Computed values

[RPBE//rev-vdW-DF2] CH3NH2/Ru(0001) (remark: the same calculation in rev-vdW-DF2 missed its lab check on binding energies): adsorption Gibbs free energy ΔG_ads(T, p) at T = 200 °C and p = 10 Pa, harmonic approximation = 0.62 eV, adsorption Gibbs free energy ΔG_ads(T, p) at T = 300 °C and p = 10 Pa, harmonic approximation = 0.87 eV, adsorption Gibbs free energy ΔG_ads(T, p) at T = 400 °C and p = 10 Pa, harmonic approximation = 1.11 eV
[rev-vdW-DF2] BH2OC(CH3)(CHC(CH3)(O)) adsorbed on the Mo(110) surface (remark: this method missed its lab check on binding energies): adsorption Gibbs free energy ΔG_ads(T, p) at T = 200 °C and p = 10 Pa, harmonic approximation = -1.99 eV, adsorption Gibbs free energy ΔG_ads(T, p) at T = 300 °C and p = 10 Pa, harmonic approximation = -1.66 eV, adsorption Gibbs free energy ΔG_ads(T, p) at T = 400 °C and p = 10 Pa, harmonic approximation = -1.34 eV